{"compound": "reaction Rh(cyclo[CH2CH2CHCHCH2CHCHCH])(EtCp)* → Rh(EtCp)* + cyclo[CH2CH2CHCHCH2CHCHCH]* on Rh(111)", "method": "harmonic transition-state theory on rev-vdW-DF2", "remark": "this method missed its lab check on barriers; an adsorbate's ring lies on the surface, and has nearly left its metal; DFT didn't follow the whole path", "decadic logarithm of the forward rate coefficient in s⁻¹ at 200 °C": 2.0, "decadic logarithm of the forward rate coefficient in s⁻¹ at 300 °C": 3.9, "decadic logarithm of the forward rate coefficient in s⁻¹ at 400 °C": 5.2}
{"compound": "Ta(CH₃O)₄* dissociation to Ta(CH₃O)₃* and CH₃O* on the Al-terminated Al₃Ta(110) surface at a precoverage of 10.8 O nm⁻²", "system": "slab cell with a surface area of 1.4 nm²", "method": "harmonic transition-state theory on RPBE//rev-vdW-DF2", "remark": "the surface itself rearranges; the layer rearranges into a lower form than its reference; the layer has a lower arrangement that the search missed; the barrier may be too high, as the path starts above the reactants' lowest state; the saddle has no imaginary mode on a rigid slab; counts from the reactant's rearranged layer; the barrier may be too low, as DFT didn't follow the whole path", "decadic logarithm of the forward rate coefficient in s⁻¹ at 200 °C": 4.1, "decadic logarithm of the forward rate coefficient in s⁻¹ at 300 °C": 5.7, "decadic logarithm of the forward rate coefficient in s⁻¹ at 400 °C": 6.9}
{"compound": "bixbyite In₂O₃", "space_group": "Ia-3, cubic", "system": "rhodium-for-indium substitution, charge +2, spin 1, on the In site with 6 O at a mean 2.18 Å, about Ci symmetry, nucleus: O with 4 In at 2.10 to 2.29 Å, 3.99 Å from the atom with the most spin, mean of 2 alike", "method": "DD-PBE0 on HSE06 geometries", "isotropic ¹⁷O hyperfine constant A_iso [MHz]": -2.68, "¹⁷O anisotropic hfi parameter (A∥ − a)/2 [MHz]": -1.56, "nuclear quadrupole coupling constant of ¹⁷O [MHz]": -1.60, "net unpaired spin inside the atomic Voronoi polyhedron [electrons]": 0.030}
{"compound": "wurtzite AlN", "space_group": "P6₃mc, hexagonal", "system": "tantalum-for-aluminum substitution, charge -1, spin 3/2, about Cs symmetry, nucleus: Al with 4 N at 1.85 to 1.91 Å, 5.25 Å from the atom with the most spin", "method": "DD-PBE0 on HSE06 geometries", "remark": "sensitive to the k-mesh", "net unpaired spin inside the atomic Voronoi polyhedron [electrons]": 0.014}